Calculated properties

an isolated Mg⁰–Os⁰ atom pair (lowest state found, E(AB) − E(A) − E(B)) was studied in scalar-relativistic r²SCAN (remark: not checked against measurements), where its interaction energy ΔE_int at 0.6 Å equals 727.7 eV, its interaction energy ΔE_int at 0.7 Å equals 427.1 eV and its interaction energy ΔE_int at 0.8 Å equals 264.4 eV.